Simulation summary

## the gas-phase dissociation InCl(NMe2)⁺ (in loosely held pieces) → InCl + NMe2⁺ (rearranged)
ωB97M-V//ωB97X-D3(BJ) results
remark: not checked against measurements
fragmentation energy at 0 K: 0.94 eV

## gas-phase dissociation MoO2Cl(NMe2)⁺ → MoO2Cl + NMe2⁺ (rearranged)
ωB97M-V//ωB97X-D3(BJ) results
remark: not checked against measurements
fragmentation energy at 0 K: 0.22 eV

## gas-phase dissociation MnCp(CO)2(PF3)⁺ → MnCp(CO)(PF3) + CO⁺
ωB97M-V//ωB97X-D3(BJ) results
remark: not checked against measurements; the double hybrid and the other functionals disagree; a ground state's spin is unsure
fragmentation energy at 0 K: 8.70 eV

## gas-phase dissociation SiCl3(hmds)⁻ → SiCl3⁻ + hmds, hmds: bis(trimethylsilyl)amido
ωB97M-V//ωB97X-D3(BJ) results
remark: not checked against measurements
fragmentation energy at 0 K: 2.26 eV

## the gas-phase dissociation CrO2H(NMe2)⁺ (rearranged) → CrO2H⁺ (rearranged) + NMe2
ωB97M-V//ωB97X-D3(BJ) results
remark: not checked against measurements; unsure, as CCSD(T) disagrees; the double hybrid and the other functionals disagree; spin-contaminated
fragmentation energy at 0 K: 3.55 eV